[r²SCAN] HfV2MoO6 (R3): lattice parameter a = 4.986 angstrom, unit-cell parameter c = 14.99 angstrom, theoretical density = 7.291 g cm⁻³, mean nearest-neighbour (NN) spacing = 2.019 angstrom, average distance from V to its 6 nearest neighbors = 2.053 angstrom